{"compound": "Si adatom on Rh(211) precovered with 20.6 Si atoms per nm²", "system": "slab cell with a surface area of 1.07 nm²", "method": "rev-vdW-DF2", "remark": "the surface itself rearranges; the layer rearranges into a lower form than its reference; an adsorbed state may be short-lived; the layer has a lower arrangement that the search missed", "shortest bond from adsorbate Si to surface Si [Å]": 2.35}
{"compound": "hydrogenated amorphous silicon carbide (a-SiC:H, 42 at.% H, Si40C44H60 cell)", "system": "one CO2 molecule, single-cell bottleneck, center-to-nearest-atom distance 1.73 Å in the pristine glass, closest approach 2.02 Å between O and H", "method": "PBE0-D3(BJ) on r2SCAN+rVV10 geometries", "remark": "not checked against measurements; the glass is a bond-switching model; for the intact gas, which may also react with the glass", "barrier to permeation (highest point of the easiest path through the glass, relative to the free gas) [eV]": 1.04, "barrier to diffusion (highest point of the easiest path through the glass, relative to the lowest site) [eV]": 1.22}
{"compound": "amorphous InGaZnO4", "system": "Ga atom (bonded to 4 O; 2.47 Å from the defect) at interstitial H (charge +1; as a hydroxyl; nearest metals In at 2.5 Å, Ga at 2.5 Å, Zn at 2.5 Å, In at 2.5 Å and In at 3.0 Å)", "method": "DFT-r2SCAN", "remark": "such values missed their lab check; a learned potential made the glass", "quadrupole coupling C_Q of ⁷¹Ga [MHz]": 26.9, "field-gradient asymmetry η": 0.39}
{"compound": "Sr single atom on suspended monolayer h-BN with a single V_N defect", "method": "rev-vdW-DF2 on r2SCAN+rVV10 geometries", "remark": "the same calculation in r2SCAN+rVV10 missed its lab check", "binding energy (at its deepest site, against the free atom, positive if bound) [eV]": 1.32, "energy relative to the free atom (at the transition state for passing through) [eV]": 4.84, "energy relative to an adatom on the pristine sheet (at its deepest site) [eV]": -1.09, "energy relative to an adatom on the pristine sheet (at the transition state for passing through) [eV]": 5.07}
{"compound": "ferroelectric Pca2_1 Hf0.5Zr0.5O2(111) film sandwiched between Ru(0001) electrodes under short-circuit conditions", "system": "6 cation planes thick, ordered alloy, hcp Ru strained to fit the film, abrupt single-domain model, polarization counted from cubic fluorite, with 1/2 O removed for each outermost cation at its top interface, polarized away from the top interface", "method": "PBEsol with a finer k-mesh on r2SCAN+rVV10 geometries", "remark": "not checked against measurements; includes any change in the interface's reconstruction", "energy change from the stoichiometric interface (relative to O2 at 0 K, uncorrected) [eV per O removed]": 3.68}
{"compound": "CF3⁻ formation from C3F6 by gas-phase DEA with loss of neutral C2F3", "system": "parent molecule: hexafluoropropene", "method": "r2SCAN-D4//ωB97X-D3(BJ)", "remark": "not checked against measurements", "thermochemical threshold energy at 0 K [eV]": 2.87}
{"compound": "the reaction Si2H6* + Cl* → SiH3SiH2* + HCl* on Si-terminated TaSi2(10-12)", "method": "rev-vdW-DF2", "remark": "not checked against measurements; an adsorbate has partly split", "reaction energy (each species adsorbed separately) [eV]": 1.00}
{"compound": "Au", "space_group": "Fm-3m", "system": "Ti_{Au}", "method": "RPBE", "local moment on the solute [μB]": 0.0, "change in the total moment from the defect [μB]": 0.0}